formula, space group, method, result
PtSc3TeI2, "R3m, no. 160", r²SCAN+rVV10, net magnetization 0.00 Bohr magnetons per atom
Na2La2Ti3O10, I4/mmm, DFT (r2SCAN), crystal density 4.94 g/cm^3; ΔE vs. competing phases 3 meV/atom; cohesive energy 6.38 eV atom⁻¹